Task: estimate the HSE06 with spin-orbit coupling where it matters, over all directions result for Mg2SnGeP4 [I-4, tetragonal] (carriers: electrons).
Answer: conduction-band effective mass 0.43 m0

Task: estimate the HSE06 with spin-orbit coupling where it matters result for Ac2NiMnO6 [Fm-3m] (carriers: electrons) (remark: without spin-orbit coupling).
Answer: conduction-band effective mass 0.69 m0

Task: estimate the HSE06 with spin-orbit coupling where it matters result for SiNBr [Pca21] (carriers: electrons).
Answer: conduction-band effective mass 0.43 m0

Task: estimate the r²SCAN+U, without spin-orbit coupling, over all directions result for CuFeSc2O5 [P-6m2, hexagonal].
Answer: conduction-band effective mass 2.82 m0

Task: estimate the HSE06 with spin-orbit coupling where it matters, over all directions result for LiTiSCl3 [P-31m, trigonal] (carriers: electrons).
Answer: conduction-band effective mass 0.94 m0